DFT (r2SCAN) run on monolayer graphene in vacuum, recoil ejection of C from the surface, outermost C with 3 C–C bonds to the surface, kicked 25° from the outward normal at a random open azimuth, 3.91 nm² cell, 0 K finished: pre-kick average length of its C-C surface bonds = 1.42 Å, pre-recoil Bader charge Q_B of the C that receives the kick = -0.01 e, average net atomic charge (Bader) per C atom bonded to it before the recoil is applied = 0.00 e